Simulation summary

Al2 Y1 (space group Fd-3m), single additional Y atom, on an Al site, having kicked out the Al atom by RPBE + dilute-defect thermodynamics (remark: not checked against measurements) → effective defect formation energy in the stoichiometric compound at low temperature 4.72 eV
Si3 Ti5 (space group P6_3/mcm), single additional Ti atom, on a Si site, having kicked out the Si atom by r²SCAN + dilute-defect thermodynamics (remark: not checked against measurements) → effective defect formation energy in the stoichiometric compound at low temperature 2.78 eV